| crystal | symmetry | functional | result |
|---|---|---|---|
| BaSrCaH4Cl2 | P4/nmm | r2SCAN meta-GGA | net spin moment 0.00 μB/atom |
| La₉Pt₂₆B₁₀(103) slab | I4/mmm | r2SCAN meta-GGA | E_surf 1.51 J/m2 |